Computed values

Within LMBJ, YAlO3 (Pnma) (+2% biaxial strain in the (100) plane) (remark: doubtful) is found to have a hole effective mass m_h* harmonically averaged over directions of 1.232 mₑ.

Te (R-3, #148) (at 1 GPa) was studied in HSE06, where its lattice parameter a equals 12.21 Å, its cell parameter along the c axis equals 4.782 Å, its ρ equals 6.179 g cm⁻³, its nearest-neighbor distance averaged over all atoms equals 2.800 Å, its shortest bond length from Te to its first coordination sphere equals 2.800 Å and its maximum distance from Te to its first-shell neighbors equals 3.493 Å. Measurements on Te (P3121) at ambient pressure find a density of 6.232 g/cm³ (298 K).